DFT results

Q: What does r2SCAN give for Fe2Co3Cu3 (P4mm)?
A: The electronic DOS in a window of about ±0.2 eV centered on the Fermi energy is 0.478 states/eV per atom, the spin polarisation in the vicinity of the Fermi level is -52.71 % and the max. atomic spin moment ms is 3.062 Bohr magnetons.

Task: estimate the PBE result for Ti2CuZnSi4 (P-4m2) (on the lattice of Hf2CuZnSi4).
Answer: electronic DOS in a window of about ±0.2 eV centered on the Fermi energy 0.209 states/eV per atom

Q: What does r2SCAN give for TaWMoAs3 (Amm2)?
A: The electronic DOS in a window of about ±0.2 eV centered on the Fermi energy is 0.493 states/eV per atom.

Task: estimate the PBEsol result for Ca2Mg2HfScGe4 (Amm2) (+1.6% biaxial strain in the (001) plane).
Answer: electronic DOS in a window of about ±0.2 eV centered on the Fermi energy 0.362 states/eV per atom, elastic strain energy 4.652 meV atom⁻¹ and average in-plane stress (tensile positive) 2.384 GPa

Q: What does PBE give for Ba2TiNbO6 (P4/mmm) (-1% biaxial strain in the (001) plane)?
A: The electronic DOS in a window of about ±0.2 eV centered on the Fermi energy is 0.208 states/eV per atom, the elastic strain energy is 3.131 meV atom⁻¹ and the average in-plane stress (tensile positive) is -3.573 GPa.

Task: estimate the PBE result for TiW3C2N2 (P3m1) (+1.6% uniaxial strain along [1-100]).
Answer: electronic DOS in a window of about ±0.2 eV centered on the Fermi energy 0.358 states/eV per atom

Task: estimate the PBE result for Ta6C2N (P312) (+1.5% biaxial strain in the (0001) plane).
Answer: electronic DOS in a window of about ±0.2 eV centered on the Fermi energy 0.335 states/eV per atom, elastic strain energy 9.212 meV atom⁻¹ and average in-plane stress (tensile positive) 6.952 GPa

Q: What does r2SCAN give for FeCoNi (P3m1)?
A: The electronic DOS in a window of about ±0.2 eV centered on the Fermi energy is 0.954 states/eV per atom, the Fermi-surface average of vF is 3.070 10⁵ m/s, the spin polarisation in the vicinity of the Fermi level is -71.77 % and the max. atomic spin moment ms is 2.889 Bohr magnetons.